First-principles data

r²SCAN+rVV10//rev-vdW-DF2 predicts that Co(acac)2 adsorbed on Co/Si-terminated CoSi(100) precovered with 14.1 Si per nm² (1.56 nm² cell, acac: acetylacetonate) (remark: the same calculation in rev-vdW-DF2 missed its lab check on clean surfaces; the surface itself rearranges; an adsorbed state may be short-lived; the slab's lower magnetic state isn't used; may be bound too weakly, as this method favours another spin) has a binding energy to the surface (negative if bound) of -2.07 eV and an E_ads − E_ads(clean surface), positive if weaker of 0.74 eV.